| formula | space group | theory | ε_∞ | refraction index | optical birefringence | sub-bandgap reflectance | high-frequency polarizability α_∞ [Å³ per formula unit] |
|---|---|---|---|---|---|---|---|
| MgCaF4 | C2/c, #15 | hybrid DFT (HSE06) | 2.02 | 1.42 | 0.015 | 0.030 | 4.46 |